Simulation summary

| crystal | space group | functional | enthalpy of formation [eV/atom] |
|---|---|---|---|
| TaMo6 | I4/mmm, #139 | DFT-r2SCAN | -0.08 |
| RbBiTi2O6 | C2/c | DFT-r2SCAN | -2.58 |
| WCrB2 | I-4m2 | DFT-r2SCAN | -0.41 |
| Y8NSe3S3 | R-3m | DFT-r2SCAN | -1.93 |
| SrNiPdAs2 | I-4m2, #119 | DFT-r2SCAN | -0.74 |
| MnCoGe | Ima2, #46 | DFT-r2SCAN | -0.24 |
| SrMgGaAl2 | Imm2, #44 | DFT-r2SCAN | -0.34 |
| C6H3N2SBr | P-1 | r2SCAN+rVV10 | 0.12 |
| BaPtIn5 | P4/mmm, #123 | DFT-r2SCAN | -0.48 |
| GaPSe4 | P222 | r2SCAN+rVV10 | -0.30 |
| Sc2PS | R-3m, #166 | DFT-r2SCAN | -1.97 |
| La4O | Pm-3m, #221 | r2SCAN+rVV10 | -1.23 |